DFT results

compound & method & remark & result \\
\hline
interface of BiGaO$_{3}$ with BiLu$_{0.5}$Al$_{0.5}$O$_{3}$, strained to BiGaO$_{3}$ (001) & a dielectric-dependent hybrid with spin–orbit coupling & this method failed a lab check: barrier for electrons & CBO (BiLu0.5Al0.5O3 − BiGaO3) 0.172 eV \\
In0.875Al0.125As/InAs0.75P0.25 on GaSb(001) & HSE06 with spin–orbit coupling & - & CBO (InAs$_{0.75}$P$_{0.25}$ − In$_{0.875}$Al$_{0.125}$As) -0.041 eV; VBO (In$_{0.875}$Al$_{0.125}$As − InAs$_{0.75}$P$_{0.25}$) 0.029 eV; calculated E$_g$(In$_{0.875}$Al$_{0.125}$As) 0.448 eV; calculated E$_g$(InAs$_{0.75}$P$_{0.25}$) 0.435 eV \\
In0.75Al0.25P/GaAs on GaAs(001) & HSE06 with spin–orbit coupling & - & CBO (GaAs − In$_{0.75}$Al$_{0.25}$P) -0.201 eV; VBO (In$_{0.75}$Al$_{0.25}$P − GaAs) -0.497 eV; calculated E$_g$(In$_{0.75}$Al$_{0.25}$P) 2.002 eV; calculated E$_g$(GaAs) 1.304 eV \\
AlSb–Al$_{0.5}$Ga$_{0.5}$Sb heterointerface, pseudomorphic on AlSb(001) & HSE06 with spin–orbit coupling & - & CBO (Al$_{0.5}$Ga$_{0.5}$Sb − AlSb) -0.129 eV; VBO (AlSb − Al$_{0.5}$Ga$_{0.5}$Sb) -0.257 eV; calculated E$_g$(AlSb) 1.543 eV; calculated E$_g$(Al$_{0.5}$Ga$_{0.5}$Sb) 1.158 eV \\